Calculated properties

formula; space group; case; functional; remark; DOS near EF (about ±0.2 eV) [states/eV per atom]
NiH; Fm-3m; (001) surface, 9.3 Å film; BLYP; doubtful; 0.568
TiPt3; -; (111) film, about 9 Å thick, with Pd for the outermost Pt; vdW-DF-cx; -; 0.648
Ag2PdSn; Pmn21; -; GGA-PBEsol; -; 0.363
Ga3Ge2; R-3m; (10-11) surface plane, t_film = 5.3 Å; GGA-PBE; doubtful; 0.512
CaNi2P2; I4/mmm; (100) surface plane, t_film = 7.7 Å; GGA-PBEsol; -; 0.498
PtNiSi2; Pmn21; -; RPBE; -; 0.303
NbVC; P3m1; -; GGA-PBEsol; -; 0.593
PdPtTe2; R3m; (11-20) surface plane, t_film = 8.0 Å; PW91; -; 0.621